[r2SCAN] Mg2Ir2Si (C2/c): avg. Im ε_inter for λ from 800 to 2500 nm = 37
[r2SCAN] La4Ir2Sn3Ge2 (C2/m): avg. Im ε_inter for λ from 800 to 2500 nm = 22
[r2SCAN] PrPdP (P6_3/mmc): avg. Im ε_inter for λ from 800 to 2500 nm = 8.4
[r2SCAN] LuRhSn (P-62m): avg. Im ε_inter for λ from 800 to 2500 nm = 23